1. titanium dioxide-II (100) surface (space group Pbcn), 4.5 Å thin film: DFT-LDA CBM depth below vacuum 5.13 eV; vs expt.: TiO2 (phase not stated): electron affinity = 4.2 eV (approximate, solar cell photoanode)
2. BaCaZr2O6 (100) surface (space group Imm2), 8.9 Å thin film: rigid-ion Morse (force field) surface energy γ 2.01 J/m²
3. BN (space group F-43m): HSE06@PBE calculated energy band gap 5.86 eV; vs expt.: band gap = 6.17 eV (zincblende)
4. TaNbAs4 (010) surface (space group Cm), 10.1 Å thin film: r²SCAN (remark: doubtful) electron work function 4.58 eV
5. Zn2SSe (space group R3m), (11-20) surface, 7.8 Å film: GGA-PBE ionization energy 5.88 eV
6. InTe (space group R3m), sheet, 2 layers: HSE (remark: doubtful) ionization energy 5.37 eV
7. Al2B3N5 (space group Imm2): GGA-PBE calculated energy band gap 3.08 eV
8. InGaAl2P4 (11-20) surface (space group R3m), 7.9 Å thin film: GGA-PBEsol CBM depth below vacuum 4.27 eV
9. PtTe2 (platinum ditelluride), free-standing 2D crystal: GGA-PBEsol CBM depth below vacuum 4.00 eV
10. B2 FeCo (space group Pm-3m), Ni substituting for Fe, 1 in 16: GGA-PBEsol cell parameter a 2.795 Å, average distance from the dopant site to its 8 nearest neighbors 2.461 Å, volumetric strain based on volume per atom -0.377 %
11. MnPd4Zn (010) surface (space group P2_1/m), 4.1 Å thin film: r²SCAN (remark: not the ground state; doubtful) spin polarization ratio near the Fermi energy -6.23 %
12. 2H-silver aluminate, substitutional Cd on the Al site, 1 in every 8 substituted: GGA-PBEsol cell parameter a 2.940 Å, lattice constant c 12.19 Å, average distance from the dopant site to its 6 nearest neighbors 2.145 Å, volumetric strain based on volume per atom 4.160 %
13. Nb6BiSb (space group Pm-3), neutral Nb-on-Sb antisite, 32-atom cell: r²SCAN density of electronic states g(E) within roughly 0.4 eV on either side of the Fermi level 0.649 states/eV per atom
14. NbWSe4 (space group P-6m2), substitutional Sb on the W site, 1 in every 4 substituted: r²SCAN (remark: doubtful: the cells may differ in a second way, such as a distortion that only some of them made, so their differences needn't come from the stated change) density of electronic states g(E) within roughly 0.4 eV on either side of the Fermi level 0.464 states/eV per atom
15. TaNbAsP (space group Imm2): PW91 density of electronic states g(E) within roughly 0.4 eV on either side of the Fermi level 0.242 states/eV per atom
16. MgAg3, (111)-cut slab, thickness ≈ 7 Å, Cd substituted for the outermost Mg: GGA-PBEsol average nearest-neighbor distance 2.877 Å, thickness d from the bottommost to the topmost atom 5.099 Å, substituent–host nearest-neighbor distance in the film 2.892 Å